Li₂ThGeSe₄ (P2/m, #10) was studied in PBEsol, where its isotropic aggregate V_S equals 2.020 km s⁻¹ and its θ_D^el equals 236.4 K.
SrAl₂P₂ (R3̄m, #166) (lattice fixed to that of SrIn₂P₂) was studied in CAM-B3LYP, where its theoretical band gap E_g equals 3.48 eV.
PbTi₄O₉ (C2, #5) (lattice fixed to that of PbGe₄O₉) was studied in PBEsol (remark: without LO-TO splitting), where its maximum zone-center phonon frequency (no LO-TO splitting) equals 877 cm^-1.
NaAlS₂ (C2/c, #15) was studied in LDA (remark: doubtful: it relaxed to a cell whose proportions differ from the given one's by over 8%), where its atomic volume equals 19.9 Å³ per atom.